DFT results

At the r2SCAN+rVV10 level, Mg-Hf co-doped wurtzite AlN with 8.33% Mg and 8.33% Hf on the cation sites ((0001)-oriented film at +2% epitaxial strain, biaxial, one Al₄₀Mg₄Hf₄N₄₈ special quasirandom structure, uniform switching through the hexagonal layered (h-BN-type) phase) shows a volume per cation site (at the transition state) of 19.79 Å³, a c/a ratio (at the transition state) of 1.351 and a calculated band gap (at the transition state) of 2.37 eV.
According to r2SCAN+rVV10, (Ca, Sn) co-doped layered hexagonal GaN with 4.17% Ca and 4.17% Sn on the cation sites, layers held flat (stress-free, Ga₄₄Ca₂Sn₂N₄₈ SQS supercell, one configuration) has a volume per cation site of 22.80 Å³ and a c/a ratio of 1.404.
At the r2SCAN+rVV10 level, Ca-doped antipolar orthorhombic Pbca HfO₂ with 6.25% Ca on the cation sites and 3.12% charge-compensating O vacancies on the O sites (εxx = εyy = +2% referred to the polar phase's (001) plane, this phase's own lowest-energy orientation, one SQS realization, Hf₃₀Ca₂O₆₂) shows a volume per cation site of 33.75 Å³ and a mean in-plane stress (positive if tensile) of 5.6 GPa.
At the r2SCAN+rVV10 level, antipolar Pbca-ZrO₂ with 6.25% of the host cations replaced by lanthanum and 6.25% by tantalum (εxx = εyy = +2% referred to the polar phase's (001) plane, this phase's own lowest-energy orientation, one SQS realization, Zr₂₈La₂Ta₂O₆₄) shows a volume per cation site of 34.94 Å³ and a mean in-plane stress (positive if tensile) of 7.3 GPa.
According to r2SCAN+rVV10, zinc and tungsten co-doped GaN, rocksalt phase, at 25% and 8.33% of the cation sites, respectively (stress-free, Ga₃₂Zn₁₂W₄N₄₈ SQS supercell, one configuration) has a volume per cation site of 19.41 Å³.
According to r2SCAN+rVV10, cation-codoped polar orthorhombic HfO₂ containing Sr (3.12% of cation sites) and Ta (6.25% of cation sites) (unstressed, one Hf₂₉Ta₂SrO₆₄ SQS, uniform polarization inversion, polar → tetragonal → reversed polar) has a volume per cation site (at the transition state) of 33.41 Å³ and a calculated band gap (at the transition state) of 4.42 eV.
At the r2SCAN+rVV10 level, Zn-doped antipolar orthorhombic Pbca ZrO₂ with 3.12% Zn on the cation sites and 1.56% charge-compensating O vacancies on the O sites (εxx = εyy = +2% referred to the polar phase's (111) plane, this phase's own lowest-energy orientation, one SQS realization, Zr₃₁ZnO₆₃) shows a volume per cation site of 34.59 Å³ and a mean in-plane stress (positive if tensile) of 8.1 GPa.
According to r2SCAN+rVV10, wurtzite AlN with Zn on 16.7% of the cation sites and Zr on 16.7% of the cation sites ((0001) film at -3% biaxial strain, one quasi-random Al32Zn8Zr8N48 cell, uniform polarization reversal through the layered hexagonal structure) has a volume per cation site (at the transition state) of 21.21 Å³, a c/a ratio (at the transition state) of 1.607 and a calculated band gap (at the transition state) of 2.05 eV.
According to r2SCAN+rVV10, the polar Pca2₁ phase of Hf₀.₅Zr₀.₅O₂ with 6.25 cat.% Sn (biaxially strained (0%) (111) film, single Hf₁₅Zr₁₅Sn₂O₆₄ SQS, coherent polarization reversal through the tetragonal structure) has a volume per cation site (at the transition state) of 33.58 Å³ and a calculated band gap (at the transition state) of 4.56 eV.
At the r2SCAN+rVV10 level, wurtzite GaN with Ca on 12.5% of the cation sites and Ge on 12.5% of the cation sites (stress-free, one quasi-random Ga36Ca6Ge6N48 cell, lowest unconstrained path found for polarization reversal in 48 formula units) shows a volume per cation site (at the transition state) of 24.34 Å³, a c/a ratio (at the transition state) of 1.628 and a calculated band gap (at the transition state) of 1.47 eV.
According to r2SCAN+rVV10, non-polar orthorhombic (Pbcn) HfO2 with S on 3.12% of the anion sites (σ = 0, Hf₃₂O₆₂S₂ supercell) has a volume per cation site of 36.97 Å³.
At the r2SCAN+rVV10 level, zinc blende Al0.67Sc0.33N with C on 4.17% of the anion sites and O on 4.17% of the anion sites (stress-free, Al₃₂Sc₁₆C₂N₄₄O₂ SQS supercell, one configuration) shows a volume per cation site of 23.36 Å³.